Calculated properties

ScMnB4 [P6/mmm] | r2SCAN meta-GGA | crystallographic density Dx: 4.50 g/cc | cohesive energy Ec: 5.97 eV/atom | electronic density of states at the Fermi level N(EF): 0.273 per eV per atom
ScTi2Se4 [Cmmm] | r2SCAN meta-GGA | crystallographic density Dx: 5.07 g/cc | cohesive energy Ec: 4.84 eV/atom | electronic density of states at the Fermi level N(EF): 0.345 per eV per atom
Au3InSe4 [Ibam] | r2SCAN+rVV10 | enthalpy of formation: -0.2 eV/atom
CuNi3MnO5 [Cm] | r2SCAN+U | maximum local magnetic moment: 4.12 μ_B | saturation magnetization: 0.00 T | ferromagnetic stabilization energy relative to the lowest competing magnetic order: -57 meV per magnetic atom
Rb2OsTaO6 [Fm-3m] | r2SCAN meta-GGA | crystallographic density Dx: 8.36 g/cc | cohesive energy Ec: 5.55 eV/atom
CaBe2Ge2 [P4/nmm] | DFT (PBE) | enthalpy of formation: -0.3 eV/atom
Ti4N5 [P-1] | r2SCAN meta-GGA | magnetic moment: 0.0 μ_B/atom
K2TiS3 [Cmcm] | r2SCAN+rVV10 | crystallographic density Dx: 2.37 g/cc | E_hull (compound itself excluded from the hull): -36 meV per atom | cohesive energy Ec: 4.27 eV/atom
LiPbIrF6 [R3] | r2SCAN meta-GGA | enthalpy of formation: -2.2 eV/atom
cubic perovskite CaCoH3, spin-unpolarized | r2SCAN meta-GGA | enthalpy of formation: -0.4 eV/atom
NaMnCrBr6 [F-43m] | r2SCAN+U | ferromagnetic stabilization energy at fixed geometry: 32.2 meV per magnetic atom | Δ(E_AFM − EFM) per +1% volumetric strain: -0.52 meV per magnetic atom | (V_↑↑ − V_↑↓)/V_↑↓: -0.18 % | ratio of local moment magnitudes in the ferromagnetic state to those in the antiferromagnetic state: 1.01
LuOF [I41md] | r2SCAN meta-GGA | crystallographic density Dx: 7.11 g/cc | E_hull (compound itself excluded from the hull): 217 meV per atom | cohesive energy Ec: 6.61 eV/atom
NaSnVO4 [Imma] | r2SCAN meta-GGA | magnetic moment: 0.0 μ_B/atom
ScBeGe [I41md] | the RPA on formation and cohesion (on PBEsol's orbitals) | RPA atomization energy per atom: 4.11 eV/atom | random-phase-approximation (RPA) formation energy: -0.62 eV/atom
Li2PdBi [F-43m] | r2SCAN meta-GGA | enthalpy of formation: -0.5 eV/atom
EuCO3 [R3m] | r2SCAN meta-GGA | maximum local magnetic moment: 6.78 μ_B | saturation magnetization: 1.29 T | ferromagnetic stabilization energy relative to the lowest competing magnetic order: 3.5 meV per magnetic atom